First-principles data

crystal, space group, case, method, result
Sr2HfPtO6, C2/m, +3% biaxial strain in the (001) plane, DFT (PBEsol), "lowest ω_opt(Γ) (< 0 if imaginary) 24.68 cm-1; average ε_∞ 5.701; n_avg (long-wavelength limit, mean over directions) 2.388"
BiY6O12, R-3, -0.8% [0001] uniaxial strain, DFT (PBEsol), lowest ω_opt(Γ) (< 0 if imaginary) 125.2 cm-1
Al2Ag2La, I4/mmm, under biaxial strain of +0.75% in the (110) plane, DFT (PBEsol), lowest ω_opt(Γ) (< 0 if imaginary) 57.66 cm-1
ZrMg2Ga, I4/mmm, on the lattice of ZrIn2Ga, HSEsol, lowest ω_opt(Γ) (< 0 if imaginary) 120.5 cm-1
ordered BeZn2STe0.5Se1.5, C2, -, SevenNet-l3i5+D3(BJ) (machine-learned potential), lowest ω_opt(Γ) (< 0 if imaginary) 60.60 cm-1
Ru3HfB, Pm-3m, -, SevenNet-l3i5 (machine-learned potential), lowest ω_opt(Γ) (< 0 if imaginary) 87.37 cm-1
wurtzite ZnO, P63mc, -3% biaxial strain in the (10-10) plane, PET-OMAD-S (machine-learned potential), lowest ω_opt(Γ) (< 0 if imaginary) 77.83 cm-1
Ba2SrCl6, P-62m, +3% shear strain between [1-100] and [0001], r2SCAN+D3(BJ)-ATM, "lowest ω_opt(Γ) (< 0 if imaginary) 56.98 cm-1; average ε_∞ 3.125; n_avg (long-wavelength limit, mean over directions) 1.768"
Hf4C, Pm-3m, -, MACE-MPA-0 (machine-learned potential), lowest ω_opt(Γ) (< 0 if imaginary) 69.06 cm-1
AlGa2Ir3, P4/mmm, -, SevenNet-0 (machine-learned potential), lowest ω_opt(Γ) (< 0 if imaginary) 41.12 cm-1
MoMg3P4, Pmn21, +1% [100] uniaxial strain, r2SCAN meta-GGA, lowest ω_opt(Γ) (< 0 if imaginary) 63.65 cm-1
3R-MoSSe, -, P = 2 GPa, PET-OMat-S+D3(BJ) (machine-learned potential), lowest ω_opt(Γ) (< 0 if imaginary) 206.7 cm-1